Computed values

Calculations on VTaSiC3 in P3m1, No. 156 (under uniaxial strain of +1% in the [1-100] direction, other dimensions fixed) with r²SCAN yield a mean NN distance of 1.949 Å, a distance from silicon to the closest atom in its first coordination shell of 1.921 Å and a longest center-to-vertex distance in the Si coordination polyhedron of 1.942 Å. With HSE, we obtain for Ti6CoPt in I4/mmm, No. 139 (under biaxial strain of -2% in the (001) plane) (remark: doubtful: the average over energy may be far from the value at the Fermi level itself, and can even change the other way) a density of electronic states g(E) within roughly 0.2 eV on either side of the Fermi level of 0.840 states/eV per atom. Calculations on Au2Bi2ZrO4Se2 in I4/mmm with HLE17 yield an electron effective mass m* of 0.24 m₀. Calculations on PbZn5Se2Te4 in P3m1, No. 156 (fixed HgZn5Se2Te4 cell) with GGA-PBEsol yield a calculated minimum direct energy gap of 0.724 eV. With r²SCAN, we obtain for CaGa4O7 in C2/c, No. 15 a distance from calcium to the closest atom in its first coordination shell of 2.317 Å and a longest center-to-vertex distance in the Ca coordination polyhedron of 2.354 Å. Calculations on SrGaSiH in P3m1, No. 156 ((10-10) plane strained biaxially by +2.4%, remaining dimensions unchanged) with HSE (remark: doubtful: two programs disagree under PBEsol) yield an electron effective mass m* of 0.26 m₀. Calculations on Ta2IrCo3Ni2 in Cmmm, No. 65 with vdW-DF-cx (remark: doubtful: it includes the strain energy of another functional's geometry) yield a formation enthalpy of -0.39 eV/atom. With r²SCAN, we obtain for BaSrRhH5 in Imm2, No. 44 (-2.4% axial strain in the [100] direction) an electron effective mass m* of 0.65 m₀. Calculations on ZrTa2C in Cmmm with LDA (remark: doubtful: it includes the strain energy of another functional's geometry) yield a formation enthalpy of -0.42 eV/atom. Calculations on SrCa2Cr3Ni3P6 in F222, No. 22 with PBEsol+DMFT yield a maximum PM-phase persistent d-shell moment of 0.673 μ_B, a maximum equal-time d-shell moment of 2.076 μ_B and a m*/m_band of 1.472. Calculations on La4PdO7 in C2/m, No. 12 (+1% axial strain in the [001] direction) with r²SCAN yield an energy difference ΔE with respect to the unstrained lattice of 0.478 meV atom⁻¹ and a stress along the uniaxial loading direction (positive for tension) of 1.163 GPa. With GGA-PBEsol, we obtain for ordered AlSe0.2S0.8 in Immm, No. 71 (fixed Sc5SeS4 cell) a bulk modulus B of 72 GPa. With TM, we obtain for Ca2BiI in P4/mmm, No. 123 a formation enthalpy of -1.19 eV/atom. Calculations on Sr2PdAuIn4 in Amm2, No. 38 with MACE-MPA-0 (machine-learned potential) yield a bulk modulus B of 43 GPa. Calculations on VNi2Si in P21/m, No. 11 with SCAN+rVV10 yield a density of electronic states g(E) within roughly 0.2 eV on either side of the Fermi level of 0.607 states/eV per atom. Calculations on C3I3N3 in R-3c (at 3 GPa) with LDA (remark: doubtful) yield a hole effective mass (harmonic mean over directions) of 1.022 m₀. With SevenNet-0 (machine-learned potential), we obtain for ordered MgS0.8Te0.2 in I-4, No. 82 a bulk modulus B of 47 GPa. Calculations on LaPt in P63/mmc, No. 194 with r²SCAN yield a mean atomic volume of 26.7 Å^3/atom. Calculations on V2Cu3Pd3 in Fmmm, No. 69 with optB88-vdW yield a density of electronic states g(E) within roughly 0.2 eV on either side of the Fermi level of 1.125 states/eV per atom, a spin polarisation near the Fermi level of 90.33 % and a largest atomic spin magnetic moment of 2.041 μ_B. With optB88-vdW, we obtain for CoPd3 in P4/nmm, No. 129 a density of electronic states g(E) within roughly 0.2 eV on either side of the Fermi level of 1.429 states/eV per atom, a spin polarisation near the Fermi level of -26.50 % and a largest atomic spin magnetic moment of 1.797 μ_B. In experiments on CoPd3 (phase not stated), the ordered moment is 2 μB (for Co, neutron diffraction). With PET-OMat-S (machine-learned potential), we obtain for Hf3RhCo4Ir4 in P2/m, No. 10 (remark: without LO-TO splitting) a top zone-centre optical mode of 215 1/cm. With SevenNet-l3i5 (machine-learned potential), we obtain for Fe3Co3Ni2 in Fmmm a minimum optical phonon frequency ω_min at the Γ point (imaginary modes negative) of 79.80 1/cm. With PBEsol+D3, we obtain for C6H8N8O8 in C2/m, No. 12 (at 1.5 gigapascals) a calculated minimum direct energy gap of 1.341 eV. Calculations on Pb3CdSe4 in I4/mmm, No. 139 with GFN1-xTB (tight binding) yield a mean atomic volume of 25.8 Å^3/atom.